DFT results

| Formula | Symmetry | System | Functional | Remark | Result |
|---|---|---|---|---|---|
| wurtzite ZnO | - | Zn-site Sn (SnZn), charge +1, spin 1/2, about C3v symmetry, nucleus: Zn with 4 O at 1.95 to 2.04 Å, 3.31 Å from the atom with the most spin, mean of 3 alike | hybrid DFT (HSE06) | probably depends on the cell's size | ⁶⁷Zn electric quadrupole coupling e²qQ/h 14.6 MHz; EFG asymmetry parameter η 0.09; atomic spin population (Voronoi partitioning) 0.010 electrons; local s-channel spin population (PAW-sphere projection) 0.004 electrons; p-orbital spin population in the atom's PAW sphere 0.001 electrons |
| InGaZnO4 | P2/m, monoclinic | Ga-site Pt (PtGa), Ga and Zn ordered in rows, charge 0, spin 1/2, about Cs symmetry, nucleus: Zn with 4 O at 1.98 to 2.01 Å, 3.11 Å from the atom with the most spin, mean of 2 alike | r2SCAN on HSE06 geometries | - | ⁶⁷Zn electric quadrupole coupling e²qQ/h 6.37 MHz; atomic spin population (Voronoi partitioning) 0.014 electrons |